Simulation summary

## BHBr2 adsorbate on Mo(111)
detailed balance with unit sticking on rev-vdW-DF2 results
remark: this method missed its lab check on binding energies
log₁₀ of the desorption rate coefficient in s⁻¹ at 200 °C: -13.7
log₁₀ of the desorption rate coefficient in s⁻¹ at 300 °C: -8.4
log₁₀ of the desorption rate coefficient in s⁻¹ at 400 °C: -4.8